formula	space group	method	remark	result
Na₂Pb₂S₃ (sodium lead sulfide)	C2/m	mTASK	doubtful	direction-averaged hole mass m_h (harmonic mean) 0.534 m₀
MgCd₂Zn₃Se₆ (magnesium cadmium zinc selenide)	P3m1	r2SCAN	-	direction-averaged hole mass m_h (harmonic mean) 0.419 m₀
Cs4 Ge1 S6 Si1	Cm	LDA	-	direction-averaged hole mass m_h (harmonic mean) 1.463 m₀; Cs₂SiS₃–Cs₂GeS₃ mixing energy (C2/m endmembers as reference) 0.673 meV atom⁻¹
Cs2NaP	P63/mmc	r2SCAN	-	direction-averaged hole mass m_h (harmonic mean) 2.609 m₀; max. Γ phonon freq. (computed cell) 174.4 cm⁻¹